Simulation summary

[r2SCAN] rhombohedral CdGe3Te4 (space group R3m, no. 160): density = 6.19 g/cm³, energy above competing phases = 62 meV/atom, cohesive energy = 2.85 eV/atom, states at Fermi level = 0.06 per eV per atom
[r²SCAN+U] tetragonal AlNi4Mg2LiO8 (space group I4/mmm, no. 139): bulk modulus = 188 GPa